First-principles data

With DD-r2SCAN, we obtain for Mg on Si's site next to Si on C's site in 4H-SiC (P63mc) (in its lowest form at each charge) (remark: not checked against measurements) a relaxation volume (charge state +3, electron reservoir at the VBM) of 10.5 Å3, a relaxation volume at charge +3, Fermi level at the bottom of the conduction band of 11.9 Å3, a linear strain dependence of the formation energy under in-plane biaxial tension on (001), defect charge +3, Fermi level pinned at the valence band edge of -350 meV/%, a strain derivative of the defect formation energy for uniaxial stress along [100] (tensile strain positive), charge state +3, E_F at the VBM, minimum over defect orientations of -268 meV/% and a max. dE_f/dε over orientations (uniaxial stress ∥ [100], tensile ε > 0, q = +3, E_F = E_VBM) of -75 meV/%.
With HSEsol, we obtain for Al on Si's site next to F on O's site in HfSiO4 (I41/amd) (in its lowest form at each charge) (remark: not checked against measurements) a relaxation volume (charge state +1, electron reservoir at the VBM) of 4.8 Å3 and a relaxation volume at charge +1, Fermi level at the bottom of the conduction band of 8.4 Å3.
With DFT (r2SCAN), we obtain for C on Al's site next to Ge on Al's site in alpha-Al2O3 (R-3c) (in its lowest form at each charge) (remark: not checked against measurements) a relaxation volume (charge state +1, electron reservoir at the VBM) of 0.5 Å3 and a relaxation volume at charge +1, Fermi level at the bottom of the conduction band of 8.4 Å3.
Calculations on Si on the In site next to a vacant In site in ZB InP (most stable geometry for each charge state) with DD-r2SCAN yield a relaxation volume (charge state -1, electron reservoir at the VBM) of -32.6 Å3, a relaxation volume at charge -1, Fermi level at the bottom of the conduction band of -46.6 Å3, a min. slope of formation energy vs. (001) biaxial tensile strain across orientational variants of the defect, q = -1, E_F = VBM of 105 meV/%, a maximum dE_f/dε over defect orientations for biaxial tensile strain in the (001) plane, q = -1, E_F at the VBM of 149 meV/%, a strain derivative of the defect formation energy for uniaxial stress along [110] (tensile strain positive), charge state -1, E_F at the VBM, minimum over defect orientations of 27 meV/% and a max. dE_f/dε over orientations (uniaxial stress ∥ [110], tensile ε > 0, q = -1, E_F = E_VBM) of 90 meV/%.
With DFT (r2SCAN), we obtain for C on the O site next to Ga on the Si site in α-quartz SiO2 (No. 154) (most stable geometry for each charge state) (remark: the pair may not be bound; depends on the cell's size; not checked against measurements) a relaxation volume (charge state -2, electron reservoir at the VBM) of 2.1 Å3 and a relaxation volume at charge -2, Fermi level at the bottom of the conduction band of -27.8 Å3.
With DFT (r2SCAN), we obtain for Ca on the Hf site next to Nb on the Hf site in monoclinic HfO2 (No. 14) (most stable geometry for each charge state) (remark: not checked against measurements) a relaxation volume (charge state -2, electron reservoir at the VBM) of 8.0 Å3 and a relaxation volume at charge -2, Fermi level at the bottom of the conduction band of 6.3 Å3.
Calculations on F on the O site next to a vacant Si site in zircon-type ZrSiO4 (most stable geometry for each charge state) with hybrid DFT (HSE06) (remark: not checked against measurements) yield a V_rel (q = 0) of 3.5 Å3.
With DFT (r2SCAN), we obtain for N on the O site next to Sr on the Hf site in HfZrO4 (No. 7) (chemically ordered alloy, most stable configuration at every charge state) (remark: not checked against measurements) a V_rel (q = 0) of 16.7 Å3.